Computed values

Formula  Space group  Functional  Remark  Direct absorption onset at α = 1 μm⁻¹ [eV]  Calculated optical absorption onset relative to E_g [eV]  Direct absorption onset at α = 10 μm⁻¹ [eV]  α_dir(589 nm) [per μm]  Maximum theoretical PV efficiency for a 0.5-micrometer-thick absorber (direct absorption only) [%]
KSr2UO5  Immm  r²SCAN+U shifted to the HSE06 gap  -  5.05  1.44  5.40  0.00  0.1
Cs₃Cr₂Cl₉  P6₃/mmc  r²SCAN+U+rVV10 shifted to the HSE06 gap  -  4.18  0.09  4.55  0.00  0.0
RbP3O8  P-3  r²SCAN shifted to the HSE06 gap  -  7.95  0.72  8.25  0.00  0.0
CdF₂·H₂O  Cmc2₁  r²SCAN+rVV10 shifted to the HSE06 gap  -  5.90  0.56  6.59  0.00  0.0
KTlCu2Cl4  I222  r²SCAN shifted to the HSE06 gap + SOC  -  3.84  0.44  4.15  0.00  0.5
CaFe₂SnO₆  R3  r²SCAN+U shifted to the HSE06 gap  -  3.73  0.16  3.86  0.00  0.4
MgMn₂(BO₃)₂  R3  r²SCAN+U shifted to the HSE06 gap  -  5.37  0.91  5.48  0.00  0.0
KY(TeO₃)₂  Pnma  r²SCAN shifted to the HSE06 gap  -  4.61  0.37  4.86  0.00  0.0
NdMn₂O₅  Pbam  r²SCAN+U shifted to the HSE06 gap  4f levels left out  3.35  0.24  3.71  0.00  2.2
K2MgP2S6  P21/c  r²SCAN+rVV10 shifted to the HSE06 gap  -  4.44  0.27  4.69  0.00  0.0
C₁₆H₁₅N₃O₄  P1̄  r²SCAN+rVV10 shifted to the HSE06 gap  -  3.28  0.02  3.39  0.00  2.2
CuPO3F  P-1  r²SCAN shifted to the HSE06 gap  -  3.95  0.02  4.44  0.00  0.0
melilite-type Ba₂CuGe₂O₇  -  r²SCAN shifted to the HSE06 gap  -  3.98  0.03  4.00  0.00  0.0
Sn(BF4)2  C2/m  r²SCAN+rVV10 shifted to the HSE06 gap  -  6.69  0.37  6.80  0.00  0.0
MnVI₄  P2/m  r²SCAN+U+rVV10 shifted to the HSE06 gap  -  3.56  0.19  4.22  0.00  1.2
RbCaCeCl₆  P3̄1c  r²SCAN+U shifted to the HSE06 gap  -  6.36  1.51  7.97  0.00  0.0